a-Si0.75Ca0.25O0.683N0.711 by r2SCAN+rVV10 (remark: a learned potential made the glass) → ε∞ 3.25, relative permittivity εr (static) 8.83
amorphous InGaZnO4, Ir on In's site, mean over sites by HSE06 (remark: this method failed its lab check; a learned potential made the glass; often metastable) → (1-/0) CTL above the VBM 3.40 eV, (1-/0) CTL below the CBM -0.73 eV, (2-/1-) CTL above the VBM 3.46 eV, (2-/1-) CTL below the CBM -0.79 eV, (2-/0) CTL above the VBM 3.43 eV, (2-/0) CTL below the CBM -0.76 eV